Simulation summary

When a nanosheet of BiSbSeTe2 (+1.5% biaxial strain in its plane) is calculated with GGA-PBE, the calculated bandgap is 0.66 eV.

We ran GFN1-xTB (tight binding) on Ge7Sn (space group Cm) and found that its average volume per atom is 25.2 Å³ per atom.